Computed values

HfNZr [P3m1, trigonal], (112̄0) surface plane, 4.8 Å thick | r2SCAN+SOC | DOS near EF (about ±0.2 eV): 0.743 states/eV per atom